ωB97X-D3(BJ) predicts that the protolytic elimination of HCl from CrO<sub>2</sub>Cl<sub>2</sub> + HCOOH to form CrO<sub>2</sub>(HCOO)Cl in the gas phase has a Cr-Cl distance (reacting bond in the first reactant) of 2.11 Å, a Cr-Cl Mayer bond order (reacting bond in the first reactant) of 1.05, a Hirshfeld charge on the Cr in the first reactant of 0.70 e, a H-O distance (reacting bond in the second reactant) of 0.97 Å and a H-O Mayer bond order (reacting bond in the second reactant) of 0.95.